First-principles data

TlAsSe2 (R3m) was studied in r2SCAN, where its effective mass of electrons equals 0.15 mₑ.
In3ScAl2Sb6 (Pmm2) was studied in PBEsol, where its effective mass of electrons equals 0.37 mₑ.
Within LDA, Rb2NaAgTiSe4 (C222) is found to have an effective mass of electrons of 1.09 mₑ.
Within PBEsol, NaAlBiH (P63mc) is found to have an effective mass of electrons of 0.06 mₑ.